- 4H-SiC [P63mc], vacancy of Si next to interstitial O: HSE (remark: v_Si–O_i(-2) can rearrange into a lower defect; v_Si–O_i can rearrange into a lower defect; shallow levels aren't counted) lowest stable charge -2 e
- sinoite (disilicon dinitride oxide), silicon vacancy complexed with fluorine replacing oxygen (V$_\text{Si}$–F$_\text{O}$): HSE (remark: F_O–v_Si(-3) may not be converged; shallow levels aren't counted) lowest stable charge -3 e